Calculated properties

compound  space group  functional  magnetic moment per atom [μB per atom]
SrSn3  P4mm  r2SCAN  0.00